Calculated properties

r²SCAN predicts that the (001) surface of CoFe in P2/c (8.0 Å film) has a near-Fermi-level density of states (DOS, window half-width ≈ 0.2 eV) of 0.629 states/eV per atom, a spin polarization near the Fermi level of -61.71 % and a largest on-site spin moment of 3.032 Bohr magnetons.
PBEsol predicts that a (001)-oriented film of Au-Ag compound Au₄Ag (around 7 Å thick, {110} surface in the parent cubic setting) has a near-Fermi-level density of states (DOS, window half-width ≈ 0.2 eV) of 0.281 states/eV per atom.
LDA gives the (10-10) surface of VTaC2 in R-3m (3.5 Å film) a near-Fermi-level density of states (DOS, window half-width ≈ 0.2 eV) of 0.587 states/eV per atom.
r²SCAN gives a (0 0 1)-oriented surface of tungsten niobium silicide (WNbSi₄) in I4₁/amd, No. 141 (8.0-Å-thick slab) a near-Fermi-level density of states (DOS, window half-width ≈ 0.2 eV) of 0.376 states/eV per atom.
optB88-vdW predicts that the Ag-Cu-Sn compound Ag₂CuSn in Pmn2₁, No. 31 has a near-Fermi-level density of states (DOS, window half-width ≈ 0.2 eV) of 0.266 states/eV per atom.
PBEsol predicts that the Ru-Cu-Al compound RuCuAl₂ in P4/mmm, No. 123 has a near-Fermi-level density of states (DOS, window half-width ≈ 0.2 eV) of 0.308 states/eV per atom and a mean Fermi speed of 6.494 10⁵ m/s.
r²SCAN predicts that D022-TiGa₃(1 0 0) surface in I4/mmm, No. 139 (3.8-Å-thick slab) (remark: doubtful) has a near-Fermi-level density of states (DOS, window half-width ≈ 0.2 eV) of 0.599 states/eV per atom.
LDA gives HfTiSe2Te2 in Pm a near-Fermi-level density of states (DOS, window half-width ≈ 0.2 eV) of 0.323 states/eV per atom.
PBE gives a (111)-oriented film of Li-Zn compound LiZn (thickness ~11 Å, Cd replacing the outermost Li atoms) a near-Fermi-level density of states (DOS, window half-width ≈ 0.2 eV) of 0.375 states/eV per atom.
PBE gives ruthenium nickel germanide (RuNiGe₂) in P2₁, No. 4 (remark: doubtful) a near-Fermi-level density of states (DOS, window half-width ≈ 0.2 eV) of 0.193 states/eV per atom.
PBEsol gives C54 TiGe2 in Fddd a near-Fermi-level density of states (DOS, window half-width ≈ 0.2 eV) of 0.345 states/eV per atom.
revPBE predicts that a (0001)-oriented surface of Au-Ag compound AuAg₃ in P6₃/mmc, No. 194 (9.4-Å-thick slab) (remark: doubtful) has a near-Fermi-level density of states (DOS, window half-width ≈ 0.2 eV) of 0.195 states/eV per atom.
rev-vdW-DF2 gives titanium zirconium telluride (TiZrTe₄) in P2/m, No. 10 (remark: doubtful: the k-mesh, or the interpolation on it, may be too coarse) a near-Fermi-level density of states (DOS, window half-width ≈ 0.2 eV) of 0.380 states/eV per atom.
PBEsol gives a (0 0 1)-oriented surface of platinum arsenide (PtAs₂) in C2/m, No. 12 (22.1-Å-thick slab) a near-Fermi-level density of states (DOS, window half-width ≈ 0.2 eV) of 0.389 states/eV per atom.
PBE gives the (0001) surface of MnFe2 in P-3m1 (9.7 Å film) (remark: doubtful) a near-Fermi-level density of states (DOS, window half-width ≈ 0.2 eV) of 1.231 states/eV per atom, a spin polarization near the Fermi level of -12.27 % and a largest on-site spin moment of 2.719 Bohr magnetons.
PBE predicts that a (101̄1)-oriented surface of Pd-Ir compound PdIr in R3̄m, No. 166 (4.7-Å-thick slab) has a near-Fermi-level density of states (DOS, window half-width ≈ 0.2 eV) of 1.397 states/eV per atom.
PBE gives InBNSb(112̄0) surface in R3m, No. 160 (9.0-Å-thick slab) a near-Fermi-level density of states (DOS, window half-width ≈ 0.2 eV) of 0.286 states/eV per atom.
r²SCAN predicts that a (1 0 0)-oriented surface of Sc-Ni-Sn compound Sc₂Ni₂Sn in P4/mbm, No. 127 (10.5-Å-thick slab) has a near-Fermi-level density of states (DOS, window half-width ≈ 0.2 eV) of 0.494 states/eV per atom.
r²SCAN predicts that a (112̄0)-oriented surface of La-Ti-Al compound LaTiAl₄ in P6/mmm, No. 191 (6.7-Å-thick slab) has a near-Fermi-level density of states (DOS, window half-width ≈ 0.2 eV) of 0.620 states/eV per atom.
PBE gives the (100) surface of CoSbO4 in I-4m2 (5.9 Å film) a near-Fermi-level density of states (DOS, window half-width ≈ 0.2 eV) of 0.410 states/eV per atom.
AM05 predicts that the (100) surface of ZrTiSi2 in Pmn21 (5.6 Å film) has a near-Fermi-level density of states (DOS, window half-width ≈ 0.2 eV) of 0.535 states/eV per atom.
PBEsol predicts that the (111) surface of GdPd3 in Pm-3m (7.1 Å film) has a near-Fermi-level density of states (DOS, window half-width ≈ 0.2 eV) of 0.443 states/eV per atom and a largest on-site spin moment of 6.787 Bohr magnetons.
PBE gives a (001)-oriented film of Ag-Al compound Ag₂Al₃ (with a thickness of about 10 Å, orientation given in the ordered crystal's own axes) (remark: doubtful) a near-Fermi-level density of states (DOS, window half-width ≈ 0.2 eV) of 0.406 states/eV per atom.
rev-vdW-DF2 predicts that a (010)-oriented film of PbGeO₄ (approximately 10 Å in thickness, {110}-oriented in the parent tetragonal frame, sulfur in place of the outermost oxygen) has a near-Fermi-level density of states (DOS, window half-width ≈ 0.2 eV) of 0.200 states/eV per atom.